Calculated properties

Calculations on ordered In0.5Ga1.5O3 (Cm) (biaxial ε∥ = -1%, (010) plane) with SevenNet-l3i5 (machine-learned potential) yield a volume of 12 Å^3/atom.